Computed values

With HISS, we obtain for the (001) surface of Ti2Nb (I4/mmm) (4.4 Å film) (remark: doubtful: it includes the strain energy of another functional's geometry) a surface energy per unit area of 1.8 J/m².
With optPBE-vdW, we obtain for the La2LiSbO6 (010) surface (#14) (film 5.7 angstroms in thickness) (remark: doubtful: it includes the strain energy of another functional's geometry) a surface energy per unit area of 1.3 J/m².
With r2SCAN meta-GGA, we obtain for the Sn2PbTe3 (010) surface (#71) (film 9.5 angstroms in thickness) a surface energy per unit area of 0.2 J/m².
Calculations on the Sn2RhLa6 (10-10) surface (#189) (film 7.3 angstroms in thickness) with SOGGA (remark: doubtful: it includes the strain energy of another functional's geometry) yield a surface energy per unit area of 1.0 J/m².
With DFT-LDA, we obtain for the Sc2GeN (11-20) surface (#194) (film 8.0 angstroms in thickness) (remark: doubtful: it includes the strain energy of another functional's geometry) a surface energy per unit area of 1.9 J/m².
Calculations on the SnAgNi2 (100) surface (#40) (film 8.8 angstroms in thickness) with r2SCAN meta-GGA yield a surface energy per unit area of 1.0 J/m².
Calculations on the InAg4Au (100) surface (#65) (film 8.2 angstroms in thickness) with SevenNet-0 (machine-learned potential) yield a surface energy per unit area of 0.8 J/m².
Calculations on the HgCd4S4Se (11-20) surface (#160) (film 8.3 angstroms in thickness) with Stillinger-Weber (force field) yield a surface energy per unit area of 0.8 J/m².
With r2SCAN+rVV10, we obtain for the AlGaSrSe4 (101) surface (#125) (film 9.6 angstroms in thickness) a surface energy per unit area of 0.7 J/m².
With DFT-LDA, we obtain for the InAuNi2Sb (11-20) surface (#156) (film 4.2 angstroms in thickness) (remark: doubtful: it includes the strain energy of another functional's geometry) a surface energy per unit area of 1.3 J/m².
With SevenNet-l3i5 (machine-learned potential), we obtain for the Al2ScSi2 (0001) surface (#164) (film 12.3 angstroms in thickness) a surface energy per unit area of 0.9 J/m².
Calculations on the (11-20) surface of Zr2TiN (P63/mmc) (6.3 Å film) with DFT-LDA (remark: doubtful: it includes the strain energy of another functional's geometry) yield a surface energy per unit area of 2.2 J/m².
With r2SCAN+SOC, we obtain for the Pt2TaMg (110) surface (#123) (film 8.1 angstroms in thickness) (remark: doubtful: it includes the strain energy of another functional's geometry) a surface energy per unit area of 2.1 J/m².
Calculations on the rock salt silver(I) chloride (001) surface (film 16.3 angstroms in thickness) with DFT-LDA (remark: doubtful: it includes the strain energy of another functional's geometry) yield a surface energy per unit area of 0.4 J/m².
With r2SCAN meta-GGA, we obtain for the MoW2TaP4 (11-20) surface (#187) (film 4.8 angstroms in thickness) a surface energy per unit area of 2.3 J/m².
Calculations on the Pd2SrSb (010) surface (#62) (film 10.6 angstroms in thickness) with r2SCAN meta-GGA yield a surface energy per unit area of 1.0 J/m².